Task: estimate the r²SCAN+rVV10 result for an unsupported (001) nanosheet comprising 12 cationic layers of orthorhombic Pca21-ZrO₂ (polarization along the c axis, (1×2) surface cell, 1 O²⁻ added to the positive side and 1 removed from the negative side per 53 Å²) (remark: not checked against measurements).
Answer: mean cation Bader charge in cation layer 1 (counted from the polarization's positive face) 2.59 e, mean cation Bader charge in cation layer 2 (counted from the polarization's positive face) 2.67 e, mean cation Bader charge in cation layer 3 (counted from the polarization's positive face) 2.68 e, mean cation Bader charge in cation layer 4 (counted from the polarization's positive face) 2.68 e, mean cation Bader charge in cation layer 5 (counted from the polarization's positive face) 2.68 e and mean cation Bader charge in cation layer 6 (counted from the polarization's positive face) 2.68 e

Task: estimate the r²SCAN+rVV10 result for a free-standing (110) film of 8 cation layers cut from tetragonal (P42/nmc) Hf0.5Zr0.5O2 (indexed on a 3.6 × 3.6 × 5.2 Å cell, Hf and Zr in alternate planes, with 2 × (O replaced by 2 F) on each face per 26 Å² cell) (remark: not checked against measurements; it may have no barrier to the lower form; only metastable).
Answer: mean cation Bader charge in cation layer 1 (counted from the face with the higher vacuum level) 2.78 e, mean cation Bader charge in cation layer 2 (counted from the face with the higher vacuum level) 2.68 e, mean cation Bader charge in cation layer 3 (counted from the face with the higher vacuum level) 2.67 e, mean cation Bader charge in cation layer 4 (counted from the face with the higher vacuum level) 2.67 e, mean cation Bader charge in cation layer 5 (counted from the face with the higher vacuum level) 2.68 e and mean cation Bader charge in cation layer 6 (counted from the face with the higher vacuum level) 2.68 e

Task: estimate the r²SCAN+rVV10 result for a free-standing (110) film of 3 cation layers cut from non-polar orthorhombic (Pbcn) HfO2 (indexed on a 4.9 × 5.7 × 5.2 Å cell, bare) (remark: not checked against measurements).
Answer: mean cation Bader charge in cation layer 1 (counted from the surface, mean of both faces) 2.61 e and mean cation Bader charge in cation layer 2 (counted from the surface, mean of both faces) 2.66 e